Simulation summary

compound; system; functional; lowest Wiberg bond order from V to the ligand's O; highest Wiberg bond order from V to the ligand's O; Wiberg bond order from V to the ligand's OH; WBI(V–O_oxo); Wiberg bond index (WBI) of the V–water bond
neutral complex [VO(HO2)(O2)(H2O)] in water; "roughly pentagonal pyramidal, singlet, ligand bound by 3 O and 1 OH, protonated at coordinated O; ligand, in any protonation state: peroxide"; ωB97M-V/SMD//B3LYP-D4 with no outer waters; 0.68; 0.80; 0.34; 1.99; 0.32